Computed values

monoclinic HfO2(-111) hydroxylated to 2.3 bridged and 2.3 terminal OH groups/nm², Cl atom (bonded to P) of intact adsorbed PCl3, adsorption density 0.76 nm⁻² / PBEsol ΔSCF on r2SCAN+rVV10 geometries (remark: not checked against measurements; at best metastable, as a reacted form is lower) / E_B(Cl 2p3/2) − E_B(Cl 2p3/2, Cl bonded to P in PCl3 gas): -1.20 eV